Simulation summary

| compound | case | functional | remark | result |
|---|---|---|---|---|
| O-vacancy defect near the interface between SiO2 and GaN(1-100) | interface 2, depth 2.2 Å into a-SiO2, 2 silicon neighbors | DFT-HSE06 | one site in one model; this method missed its lab check | thermodynamic charge transition level ε(+2/0) referenced to the GaN valence band maximum 0.94 eV; conduction band minimum of GaN minus the (+2/0) charge transition level 2.27 eV; defect level (+2/0) above EV of a-SiO2 2.15 eV; EC − Et (+2/0, a-SiO2) 5.33 eV |
| N vacancy close to the Si3N4/GaN interface for the two polar orientations of GaN | N-face (000-1) GaN/a-Si3N4 interface 2, site 4.0 Å into the Si3N4, bonded to 3 Si | DFT-HSE06 | one site in one model; a metastable level; not converged with the cell's size; this method missed its lab check | thermodynamic charge transition level ε(+3/+2) referenced to the GaN valence band maximum 2.42 eV; conduction band minimum of GaN minus the (+3/+2) charge transition level 0.79 eV; defect level (+3/+2) above EV of a-Si3N4 2.02 eV; EC − Et (+3/+2, a-Si3N4) 2.42 eV |